Simulation summary

a single Sn adatom on Ir(111)
functional: r2SCAN+rVV10
distance to the nearest Ir atom (at the easiest hop's saddle): 2.62 Å
height above the clean surface's outermost atom (at the easiest hop's saddle): 2.24 Å
Bader charge (at the easiest hop's saddle): 0.68 e
magnitude of its Hirshfeld spin moment (at the easiest hop's saddle): 0.00 μB